With DFT (PBEsol), we obtain for a (3 2 1)-oriented surface of Sc$_{8}$Ag$_{4}$Ga$_{3}$Sn [Pm$\bar{3}$m] a surface energy of 1.43 J/m2. Calculations on a (12$\bar{3}$0)-oriented surface of Rb$_{2}$Hf$_{3}$Te$_{7}$ [P6$_{3}$/m] with r2SCAN+rVV10 (remark: perhaps lowered by a distortion) yield a surface energy of 0.45 J/m2. Calculations on the (110) surface of Ta2WAu2 [I4/mmm] with r2SCAN+rVV10 yield a surface energy of 2.35 J/m2. With r2SCAN meta-GGA, we obtain for a (0 0 1)-oriented surface of K$_{2}$TaVN$_{4}$ [Pbca] a surface energy of 1.45 J/m2.